Computed values

Calculations on TaMoC2 in P-6m2 (+6.75% shear strain between [0001] and [11-20]) with MN15-L yield an average DOS within approximately ±0.2 eV of the Fermi level of 0.466 states/eV per atom and an average band velocity magnitude at E_F of 3.880 10⁵ m/s.
With GGA-PBEsol, we obtain for Pu in #70 (+1.2% (010) biaxial strain) an average DOS within approximately ±0.2 eV of the Fermi level of 2.020 states/eV per atom, an average band velocity magnitude at E_F of 2.503 10⁵ m/s, an energy relative to the unstrained structure of 6.227 meV per atom and a mean in-plane stress σ_∥ (positive = tensile) of 4.942 GPa.